* NiCu3 (P-6m2): PBEsol resistivity ρ at 300 K 3.2 μΩ cm; vs expt.: Cu0.75Ni0.25 (alloy, Fm-3m): resistivity = 30.6 μΩ cm (polycrystal, 293 K, annealed, nominal composition)
* B1 HfC, +2% (001) biaxial strain, out-of-plane dimension fixed: PBEsol resistivity ρ at 300 K 15.7 μΩ cm; vs expt.: unstrained HfC (rock salt, Fm-3m): resistivity = 45 μΩ cm
* TaMo (Pm-3m): PBEsol (remark: doubtful) resistivity ρ at 300 K 4.1 μΩ cm
* face-centered cubic Pt, shear strain of +2.4% between the [110] and [001] directions: PBEsol resistivity ρ at 300 K 8.1 μΩ cm; vs expt.: unstrained Pt (Fm-3m): resistivity = 10.6 μΩ cm (bulk)